1. surface step CH2* + O* → CH* + OH* on the (110) face of tungsten: RPBE//rev-vdW-DF2 (remark: not checked against measurements) reaction energy at infinite separation of the adsorbed species 0.37 eV
2. reaction Ir(MeCp)(chd)(g) + 6 N2H4(g) → Ir(s) + 12 HCN(g) + 27/2 H2(g), chd: 1,3-cyclohexadiene: optB88-vdW//rev-vdW-DF2 (remark: this method missed its lab check, putting depositions too far uphill) reaction energy from total electronic energies 12.28 eV, ΔG_rxn (200 °C, each gas at 1 bar) -3.99 eV, ΔG_rxn (300 °C, each gas at 1 bar) -6.60 eV, ΔG_rxn (400 °C, each gas at 1 bar) -9.25 eV
3. amorphous TiO2 with 4.1 OH per nm², tricarbonyl(1,3-cyclohexadiene)ruthenium adsorbed, 1.46 nm² cell: r²SCAN+rVV10 (remark: not checked against measurements; one patch of a glass that a learned potential made) E_ads of the molecule (negative = bound) -0.93 eV
4. the gas-phase dissociation PtOF2⁻ → PtF2 + O⁻: ωB97M-V//ωB97X-D3(BJ) (remark: not checked against measurements) fragmentation energy at 0 K 4.67 eV